| crystal | space group | system | theory | cell volume per atom [Å³ per atom] |
|---|---|---|---|---|
| ordered MoS₀.₅SeTe₀.₅ | P3m1 | biaxial ε_∥ = +1.5%, (0001) plane | PBE+D3(BJ) | 21 |